Calculated properties

According to DFT-r2SCAN, the (110) surface plane of Gd3MgHO5 [Cmc2_1, #36] has an ionization energy of 4.93 eV.